Computed values

Rh5In7 in I4mm | r²SCAN | unscreened plasma energy of free electrons 3.20 eV | least unscreened plasma energy over polarisations 2.49 eV | lowest plasmon 12.02 eV | plasmonic quality −ε1/ε2 at 633 nm 0.42 | sunlight absorbed by an opaque piece 38 % | daylight through a 10 nm film 29 %
CaInVCl6 in P312 | r2SCAN+U+rVV10 | formation energy -1.75 eV/atom
Ti2Te3 in P2_1/m | r2SCAN+rVV10 | magnetisation 0.18 T | spin polarisation at Fermi level 86 %
Tl2YInI6 in R3 | r2SCAN+rVV10 | electrons per atom (filled shells, Tl 6s) 2.0 | band centre from the valence band top (filled shells, Tl 6s) -4.48 eV | electrons per atom (filled shells, Tl 6p) 0.9 | electrons per atom (filled shells, Y 4d) 1.8 | electrons per atom (filled shells, In 5s) 1.9 | band centre from the valence band top (filled shells, In 5s) -2.71 eV
double perovskite Sr2GdNbO6 | HSE06 | calculated band gap 4.72 eV
ScIr2Si2 in P4/nmm | r²SCAN | electrons per atom (filled shells, Sc 3d) 1.8 | band centre from the Fermi level (filled shells, Sc 3d) -2.21 eV | electrons per atom (filled shells, Ir 5d) 8.2 | band centre from the Fermi level (filled shells, Ir 5d) -3.62 eV | electrons per atom (filled shells, Si 3p) 2.8 | band centre from the Fermi level (filled shells, Si 3p) -4.52 eV
Ti3Ag in Pm-3n | r²SCAN | plasma frequency 2.17 eV | rms Fermi velocity 1.66 ×10⁵ m/s | resistivity times mean free path 18.5 ×10⁻¹⁶ Ω m²
Zr2AgN in Cmcm | r²SCAN | interband ε2 (0.5 eV) 48 | interband ε2 (0.75 eV) 39 | interband ε2 (1 eV) 36 | interband ε2 (1.25 eV) 36 | interband ε2 (1.5 eV) 29 | interband ε2 (2 eV) 17
VMnRu2 in P4/mmm | r²SCAN | electrons per atom (filled shells, V 3d) 3.7 | band centre from the Fermi level (filled shells, V 3d) -2.78 eV | electrons per atom (filled shells, Mn 3d) 5.5 | band centre from the Fermi level (filled shells, Mn 3d) -2.81 eV | electrons per atom (filled shells, Ru 4d) 7.4 | band centre from the Fermi level (filled shells, Ru 4d) -2.90 eV
La2Co3IrP4 in P-4m2 | r²SCAN | plasma frequency 2.60 eV | rms Fermi velocity 2.90 ×10⁵ m/s | resistivity times mean free path 25.6 ×10⁻¹⁶ Ω m² | lowest plasma frequency 1.83 eV | highest plasma frequency 2.91 eV | resistivity times mean free path along best axis 21.5 ×10⁻¹⁶ Ω m²
CaCu3Al2 in P6/mmm | r²SCAN | states at the Fermi level 0.35 per eV per atom
La2Ag2Zn15 in R-3m | r²SCAN | absorption of a small sphere in water (400 to 700 nm) 13 μm²/μm³ | absorption of a small sphere in water (700 to 1350 nm) 3.8 μm²/μm³